When 2H-SiC (P63mc) is calculated with a calculation of effective masses (r2SCAN on HSE06's structure, without spin-orbit coupling), the minimum VB1–VB2 splitting over states near the VBM is 0.00 eV, the mh* along the lightest direction is 1.15 mₑ, the hole effective mass in the heaviest direction is 1.40 mₑ, the splitting between the spin-up and spin-down valence band maxima is 0.00 eV and the splitting between the top two valence bands at the VBM is 0.00 eV. As measured, SiC (α, hexagonal, P63mc) has a hole mass of 1 m_e. When rutile SnO2 (P4_2/mnm) is calculated with r2SCAN+rVV10, the minimum VB1–VB2 splitting over states near the VBM is 0.64 eV, the mh* along the lightest direction is 1.44 mₑ, the hole effective mass in the heaviest direction is 1.90 mₑ, the splitting between the spin-up and spin-down valence band maxima is 0.00 eV and the splitting between the top two valence bands at the VBM is 0.77 eV.